Calculated properties

Within r2SCAN, the lutetium manganese sulfide Lu$_{4}$MnS$_{7}$ in Cm is found to have a magnetic moment of 0.00 μB per atom.